| compound | space group | system | method | λep | electronic MFP λe (T = 300 K) [nm] |
|---|---|---|---|---|---|
| Zn₃ScS₄ (zinc scandium sulfide) | Cmmm | same cell size and shape as Mg₃ScS₄ | DFT-PBEsol | 0.402 | 6.099 |
| VW | Fd-3m | 2 + 2 superlattice | DFT-PBEsol | 0.405 | 9.018 |